First-principles data

TiNi8 in I4/mmm, no. 139 by SOGGA => mean density of states in a window of roughly ±0.4 eV centred on EF 1.299 states/eV per atom, spin polarization P close to the Fermi level -28.04 %, maximum spin magnetic moment on a single atom 0.303 μ_B
Ba2HfS4 in P21/m, no. 11, neutral Hf antisite on the Ba site (6-fold site), relative to the pure elements, supercell of 28 atoms by DFT (PBEsol) => E_f 3.96 eV
SrCa8Mg4 in C2/m, Ta substituting for Ca (14-fold site), 1 in 16 by N12 => mean density of states in a window of roughly ±0.4 eV centred on EF 1.158 states/eV per atom
Y2NiF8 in C2/m, no. 12 by PBEsol+U => maximum spin magnetic moment on a single atom 1.771 μ_B
Ba2RuN2 in I4/mmm, no. 139, neutral N vacancy, periodic cell with 25 atoms by r2SCAN meta-GGA => mean outward relaxation of the nearest neighbours around the defect 0.029 Å, maximum host-atom displacement 0.080 Å
V2Pd in Fd-3m, no. 227, neutral vanadium vacancy, supercell of 24 atoms, under palladium-rich conditions by r2SCAN meta-GGA => E_f 0.60 eV
BaPtAl6 in P4/mmm, no. 123, neutral Al vacancy (9-fold site), periodic cell with 32 atoms by r2SCAN meta-GGA => mean density of states in a window of roughly ±0.4 eV centred on EF 0.339 states/eV per atom
tetragonal CsSrCl3 by r2SCAN meta-GGA => bulk modulus B 23 GPa